1. ordered Si0.5Ge2.5N4 [Pm, No. 6], +3.6% shear strain between [001] and [010]: mBJ (remark: doubtful) reciprocal of the direction-averaged inverse hole effective mass 4.648 m0
2. TiHfPb2O6 [Fm-3m, No. 225]: MS1 reciprocal of the direction-averaged inverse hole effective mass 0.455 m0
3. FeN3O3Br [P63mc, No. 186], at 1 GPa: r²SCAN+rVV10 (remark: doubtful) reciprocal of the direction-averaged inverse hole effective mass 2.830 m0
4. C6H10Se6 [C2, No. 5], at 6 GPa: r²SCAN+D4 reciprocal of the direction-averaged inverse hole effective mass 2.340 m0
5. K2CsAsO4 [I-42m, No. 121], -0.5% uniaxial strain along [110]: PBEsol (remark: doubtful) reciprocal of the direction-averaged inverse hole effective mass 3.335 m0
6. ordered PbS0.625Se0.375 [Cm, No. 8], Cm order with 42% unlike pairs: r2SCAN (remark: doubtful) reciprocal of the direction-averaged inverse hole effective mass 0.147 m0
7. ScSb3Se4Te2, sheet, +3% uniaxial strain in its plane, at right angles to a shortest lattice vector, other dimensions held: r2SCAN reciprocal of the direction-averaged inverse hole effective mass 0.602 m0, elastic strain energy 4.449 meV atom⁻¹, 2D uniaxial stress σ (positive in tension) 1.625 N/m
8. ZrCaO3 [I4/mcm, No. 140]: PBEsol (remark: doubtful) reciprocal of the direction-averaged inverse hole effective mass 0.817 m0
9. GaBr2I [C2/m, No. 12], at 2 GPa: r2SCAN (remark: doubtful) reciprocal of the direction-averaged inverse hole effective mass 1.986 m0
10. ZrGeO4 [I41/a], -1% biaxial strain in the (001) plane: PBEsol (remark: doubtful) reciprocal of the direction-averaged inverse hole effective mass 1.444 m0
11. LiAg2TaSe4 [I-4]: SOGGA reciprocal of the direction-averaged inverse hole effective mass 0.768 m0
12. TiO2 [P41212]: PBEsol (remark: doubtful) reciprocal of the direction-averaged inverse hole effective mass 1.281 m0; vs experiment: TiO2 (anatase, I41/amd): hole mass = 0.8 m_e
13. Tl4HClBr2 [P2/m, No. 10], on the lattice of Cs4HClBr2: HSE06 (remark: doubtful) reciprocal of the direction-averaged inverse hole effective mass 1.053 m0
14. orthorhombic BeSiN2 [Pna21], -1.5% biaxial strain in the (001) plane: rSCAN reciprocal of the direction-averaged inverse hole effective mass 0.950 m0
15. Cd2Mg2S3Se [R3m, No. 160], on the lattice of Mg2Zn2S3Se: PBEsol+D3 reciprocal of the direction-averaged inverse hole effective mass 0.473 m0
16. ZrLa2N2Se2 [I4/mmm, No. 139]: r2SCAN reciprocal of the direction-averaged inverse hole effective mass 0.362 m0
17. SnZrCa2O6 [Pmm2, No. 25]: HISS (remark: doubtful) reciprocal of the direction-averaged inverse hole effective mass 1.470 m0
18. NaFeAlH6 [P312], +1.5% biaxial strain in the (0001) plane, other dimensions held: HSE06 (remark: doubtful) reciprocal of the direction-averaged inverse hole effective mass 7.323 m0
19. AlGa2B2As5 [R3m, No. 160], R3m order with 30% unlike pairs: MGGAC reciprocal of the direction-averaged inverse hole effective mass 0.271 m0
20. C6H22Br4N2Sn [P-1, No. 2]: r²SCAN+D3(BJ) reciprocal of the direction-averaged inverse hole effective mass 2.924 m0
21. Al4Ga2P5As [Cm, No. 8]: PBEsol reciprocal of the direction-averaged inverse hole effective mass 0.307 m0
22. C6H6In2F2O4 [P-1, No. 2], at 1 GPa: r²SCAN+D3(BJ) (remark: doubtful) reciprocal of the direction-averaged inverse hole effective mass 1.454 m0
23. TaLiO2 [P63/mmc, No. 194]: PBEsol reciprocal of the direction-averaged inverse hole effective mass 0.644 m0, shear modulus (VRH average) 115.3 GPa, isotropic Young's modulus in the Voigt–Reuss–Hill (VRH) scheme 282.9 GPa, C11 480.6 GPa, C12 119.3 GPa
24. Ga2Te2ClBr [P1, No. 1], P1 order: r²SCAN+D3(BJ) reciprocal of the direction-averaged inverse hole effective mass 0.518 m0, energy relative to the Cm ordering 0.596 meV atom⁻¹
25. Ca3In3Si2TaO14 [P321, No. 150]: r2SCAN (remark: doubtful) reciprocal of the direction-averaged inverse hole effective mass 4.084 m0
26. Zn2CaO3 [Immm, No. 71]: mBJ reciprocal of the direction-averaged inverse hole effective mass 1.377 m0
27. C8H20Cl4Se2Sn [P21/c, No. 14], at 1 GPa: HSE06+D3(BJ) (remark: doubtful) reciprocal of the direction-averaged inverse hole effective mass 3.347 m0
28. Al4Ga3InN2As6 [Cm, No. 8]: r2SCAN reciprocal of the direction-averaged inverse hole effective mass 0.236 m0
29. Mg4SnSiO8 [P3m1], -2% uniaxial strain along [1-100]: r2SCAN reciprocal of the direction-averaged inverse hole effective mass 3.935 m0, elastic strain energy 1.702 meV atom⁻¹, uniaxial tensile stress (negative in compression) -2.507 GPa
30. AsAt3 [R-3, No. 148]: rev-vdW-DF2 reciprocal of the direction-averaged inverse hole effective mass 0.745 m0, shear modulus (VRH average) 8.95 GPa, isotropic Young's modulus in the Voigt–Reuss–Hill (VRH) scheme 22.48 GPa, C11 34.05 GPa, C12 9.01 GPa
31. MgC2 [P42/mnm, No. 136], +1.5% biaxial strain in the (110) plane, other dimensions held: vdW-DF-C09 reciprocal of the direction-averaged inverse hole effective mass 1.450 m0
32. ZnCdMg4S6 [P2/m, No. 10]: r²SCAN+D4 reciprocal of the direction-averaged inverse hole effective mass 0.786 m0